Calculated properties

Zr2MnCu [P4/mmm] by TASK → calculated band gap 0.00 eV
Sr2Au4Al3Ge [P-4m2], As substituting for Ge, 1 in 4 by AM05 → N(E) within ~0.4 eV of E_F 0.429 states/eV per atom
Y3IrPdAgIn3 [P3], magnesium incorporated on the indium sublattice (Mg_In), substituted fraction x = 1/9 by r²SCAN → energy of substitution 0.57 eV
Cd3S2Se [Cc] by PET-MAD-S 1.6 (machine-learned potential) → average volume per atom 26.4 Å³ per atom
TiTaV2O6 [R3], neutral antisite vanadium on the titanium sublattice, 40-atom supercell by r²SCAN → N(E) within ~0.4 eV of E_F 0.338 states/eV per atom, spin polarization near the Fermi level 19.07 %, net μ_spin per cell 23 Bohr magnetons, maximum local spin moment 2.197 Bohr magnetons
Ga2Sc3InN6 [P1] by GGA-PBEsol (remark: doubtful: it relaxed to a cell whose proportions differ from the given one's by over 8%) → average volume per atom 13.4 Å³ per atom
CaSb2F12, neutral missing fluorine atom (v_F) (site 5 of 6) in a sheet, 30-atom simulation cell, with respect to the elemental phases by HSE (remark: doubtful: it includes the strain energy of another functional's geometry) → formation energy E_f 3.74 eV
Li3TbBi2 [P-3m1] by r²SCAN → N(E) within ~0.2 eV of E_F 0.745 states/eV per atom, spin polarization near the Fermi level -95.08 %, maximum local spin moment 5.943 Bohr magnetons